Q: What does r²SCAN+rVV10 give for the reaction N-H* + GaMe3 → N-GaMe2* + CH4 (first ligand exchange) on Si(100)-(2×1) with one Si–NH<sub>2</sub> and one Si–H on every dimer (same-side NH<sub>2</sub> ordering along the row) (computational cell spanning 1.18 nm^2) (remark: not checked against measurements)?
A: The energy of adsorption of the unreacted species (exothermic taken as negative) is -1.03 eV, the reaction energy with reactants and products at infinite separation is -1.47 eV, the pre-desorption reaction energy E<sub>rxn</sub> (vs. separated reactants) is -1.64 eV and the E<sub>des</sub> of the gas-phase product is 0.17 eV.

Q: What does HSE06-D3(BJ)//r²SCAN+rVV10 give for the reaction O-AlEt2* + NH3 → O-AlEt(NH2)* + C2H6 (co-reactant's ligand exchange; following O-H* + AlEt3 → O-AlEt2* + C2H6; the grafted Al is bonded to one O and one OH of the surface) on low-cristobalite SiO<sub>2</sub>(101) with 4.9 single silanol groups per square nanometre (1.63 nm² simulation cell) (remark: not checked against measurements)?
A: The precursor-state adsorption energy before reaction (negative = bound) is -1.09 eV, the energy of the separated products relative to the separated reactants is -0.56 eV, the reaction energy ΔE, separated reactants → separated products, at the most favorable site found is -1.26 eV, the pre-desorption reaction energy, from separated reactants to adsorbed products is -0.86 eV and the desorption energy of the gas-phase product is 0.30 eV.